Simulation summary

L21 GaNbNi₂ by DFT-PBEsol => density of states within about 0.4 eV of the Fermi energy 0.659 states/eV per atom
NbNiTa(100) surface [Fddd], 7.5 Å film by SG4 => density of states within about 0.2 eV of the Fermi energy 1.138 states/eV per atom
CoNi₃Si₈ [Fmmm], neutral silicon-on-nickel antisite defect (SiNi) (site 1 of 2), 24-atom cell, from the pure elements by DFT (LDA) (remark: doubtful: it includes the strain energy of another functional's geometry) => defect formation enthalpy ΔHf 3.28 eV
Ge₂Ru₂Yb [I4/mmm], iron substituting for ruthenium (FeRu), 1 in 10 by DFT-PBEsol => a 4.140 Å, unit-cell edge length c 10.03 Å, average distance from the impurity site to the 4 nearest atoms 2.387 Å, ΔV/V (per-atom volumes) -1.004 %